Calculated properties

InAl3N4 (R3m), +3.6% biaxial strain in the (0001) plane; DD-r2SCANH; calculated direct band gap: 3.054 eV
SnCd2O4 (Pbam); GW (G0W0 from HSE06); calculated direct band gap: 2.200 eV
ordered CsCuTe0.75Se0.25 (Cm), -4.5% uniaxial strain parallel to [100]; r2SCAN+SOC; calculated direct band gap: 1.719 eV
ordered Si0.25Sn0.25Ge0.5O2 (Imm2); HSEsol; calculated direct band gap: 3.801 eV
Sr2LaTaO6 (C2/m); DD-r2SCANH; calculated direct band gap: 6.471 eV
Mg3ZnO4 (Cmmm); evGW@r2SCAN; calculated direct band gap: 7.051 eV
PbMg3SSe3 (Pmm2); OFR2; calculated direct band gap: 1.778 eV
La2Se3 (P-3m1); r²SCAN; calculated direct band gap: 2.253 eV [experiment: La2Se3 (I-43d): band gap 2.3 eV]
Rb2AsOF5 (I4mm), -1% equibiaxial strain in (110); HSE; calculated direct band gap: 5.460 eV
HgAg2SiSTe3 (Cm); HSE; calculated direct band gap: 1.116 eV
RhYTe (F-43m); HSE; calculated direct band gap: 0.878 eV; harmonic average of the effective mass of holes over crystal directions: 0.166 m₀
TaLaBa2O6 (R-3), -2% equibiaxial strain in (0001); HSE; calculated direct band gap: 4.989 eV
ordered Pb2Hg0.5Zn0.5Te3 (P3m1); GLLB-SC; calculated direct band gap: 1.158 eV
BiMgRbBr6 (P312); r2SCAN0; calculated direct band gap: 5.419 eV
Zn2MgAs2 (P-3m1); TM (remark: doubtful: the cell isn't fully relaxed); calculated direct band gap: 1.085 eV
InAlPAs (Pmm2), +1.5% uniaxial strain along [001]; GW (G0W0 from HSE06); calculated direct band gap: 1.851 eV
Ag2BaBr8 (I422), uniaxial strain ∥ [110]: +2%, transverse dimensions constant; r²SCAN (remark: doubtful: it relaxed to a cell whose proportions differ from the given one's by over 8%); calculated direct band gap: 0.301 eV
HfZnCu2Se4 (I-4); HSE; calculated direct band gap: 2.482 eV; harmonic average of the effective mass of holes over crystal directions: 0.717 m₀
SnGe3S8 (C2/m); DD-RSH-CAM+SOC; calculated direct band gap: 1.832 eV
YCdRbBr5Cl (P1), +2% uniaxial strain parallel to [001]; DD-PBE0; calculated direct band gap: 6.214 eV
AuK4Cl3 (Pm-3m); r²SCAN; calculated direct band gap: 4.470 eV
Al2Te3 (Cc), at 0.5 GPa; TPSSh; calculated direct band gap: 2.220 eV [experiment: Al2Te3 (hexagonal, P63mc) at ambient pressure: band gap 2.3 eV]
RuScNaH6 (F-43m), same cell size and shape as NaYRuH6; GGA-PBEsol; calculated direct band gap: 2.323 eV
InAl2PAs2 (I-4m2), -3% uniaxial strain along [110], other dimensions held; DFT-LDA; calculated direct band gap: 1.221 eV
LiCo2GaSe4 (I-42m); r²SCAN; calculated direct band gap: 1.469 eV
HgTl2PbBr4 (C2/m), -0.75% biaxial strain in the (010) plane; SCAN0; calculated direct band gap: 3.780 eV
CuLi4Br5 (R3m); HSE; calculated direct band gap: 3.374 eV
KMg4SbBi2 (P4/mmm); HISS; calculated direct band gap: 1.428 eV
SnCu2BeTe4 (I-4), uniaxial strain ∥ [100]: -2.4%, transverse dimensions constant; HSE; calculated direct band gap: 1.077 eV; strain energy: 3.787 meV/atom; tension-positive uniaxial stress: -1.880 GPa
Sc2MgO4 (R3m); GGA-PBEsol; calculated direct band gap: 3.342 eV
AuCuSb2Se4 (I-4); CAM-B3LYP; calculated direct band gap: 3.152 eV
Ga4BAs5 (R3m), -1% uniaxial strain along [11-20]; HSE; calculated direct band gap: 0.613 eV; strain energy: 0.880 meV/atom; tension-positive uniaxial stress: -1.345 GPa